orthorhombic Hg1 O5 Te2 (Pbcn) by r2SCAN => calculated E_gap 2.3 eV
CdSb2S3I2 (C2/m) by r2SCAN+D4 => ΔHf -0.4 eV/atom
orthorhombic Au1 Te5 Ti1 (Cmcm) by r2SCAN+rVV10 => ΔHf -0.4 eV/atom
monoclinic Br1 F4 N1 O2 (C2/m) by BSE on r2SCAN => X-ray linear dichroism (XLD) at the nitrogen K edge 23.284 Mb, energy of the first N K-edge peak below the conduction band minimum (BSE) 8.4 eV
cubic Hg2 Na3 Pb2 Tm1 (Pn-3m) by PBEsol, at 300 K with vibrations => finite-temperature volume V at 300 K (DFT-PBEsol, vibrations included) 25.16 Å^3/atom
monoclinic Cd1 O8 P2 Si1 (C2/m) by r2SCAN => calculated E_gap 4.2 eV
rhombohedral O6 Te1 Tl2 W1 (R3m) by DD-r2SCANH with spin-orbit coupling => calculated E_gap 3.8 eV
cubic Bi1 Ir1 Mg1 (F-43m) by r2SCAN => ρ 10.81 g cm⁻³, formation energy with respect to competing phases 79 meV per atom, cohesive energy Ec 3.90 eV/atom, density of states at the Fermi level 0.65 per eV per atom